Calculated properties

compound  symmetry  system  method  remark  result  experiment
NaO3Cl  P213  (001) surface, 9.9 Å film  r2SCAN+D3(BJ)  -  ionization energy 7.0 eV  -
chalcopyrite CdGeP2  I-42d  -  HISS  -  theoretical widest DOS gap near the Fermi level E_F 2.085 eV; theoretical energy gap between occupied and unoccupied states 2.085 eV  band gap = 1.72 eV (chalcopyrite)
MgNi2Si2  -  (100)-cut slab, slab thickness of about 11 Å, surface indexed in the ordered cell  DFT (LDA)  -  work function 4.8 eV  -
rhombohedral B2CLa  R-3m, No. 166  Y-on-La substitution (3-fold site), 1/6 substitution  hybrid DFT (HSE06)  -  substitution energy -0.3 eV  -
NiCu2Al  I-4m2  (100) surface, 7.2 Å film  DFT (r2SCAN)  doubtful  D(E) averaged from about 0.2 eV below to about 0.2 eV above E_F 0.387 states/eV per atom  -
tetragonal magnesium tin nitride  I-42d, No. 122  (110) surface, t_film = 8.5 Å  TPSS  -  ionization energy 5.1 eV  -
triclinic CoNiPd2Sb8  P-1, No. 2  -  r2SCAN+rVV10  -  theoretical band gap E_g 0.0 eV  -
tetragonal Ge2HfTa2Ti  I4mm, No. 107  -  hybrid DFT (HSE06)  -  average volume per atom 18 Å3/atom  -
Li4CuNBr2  Immm  (100) surface, 9.1 Å film  hybrid DFT (HSE06)  doubtful: it includes the strain energy of another functional's geometry  E_surf 0.7 J/m²  -
Pt2Ge  Pnma  -  DFT (PBEsol)  -  average volume per atom 15 Å3/atom  -
orthorhombic Mo2NbW  Immm, No. 71  (100) surface, t_film = 9.5 Å  r2SCAN+SOC  -  D(E) averaged from about 0.2 eV below to about 0.2 eV above E_F 0.900 states/eV per atom  -
monoclinic C3Ti2W2  C2/m, No. 12  (001) surface, t_film = 15.4 Å  hybrid DFT (HSE06)  doubtful: it includes the strain energy of another functional's geometry  E_surf 2.9 J/m²  -
monoclinic HfN7Zr6  C2/m, No. 12  neutral N monovacancy (site 2 of 4), 28-atom cell, μ_i = μ_i(pure element)  DFT (PBEsol)  -  formation energy 3.4 eV  -
β-W-type InNb3  -  Re-on-Nb substitution, 1/24 substitution  PET-OMAD-S (machine-learned potential)  -  substitution energy 0.2 eV  -
Ti2Co2In  P4/mbm  (100) surface, 10.5 Å film  HISS  -  D(E) averaged from about 0.2 eV below to about 0.2 eV above E_F 0.414 states/eV per atom  -
Cd3Zn2S5  Imm2  neutral Cd interstitial, 30-atom cell  DFT (r2SCAN)  -  largest displacement magnitude among host-lattice atoms 0.275 angstrom  -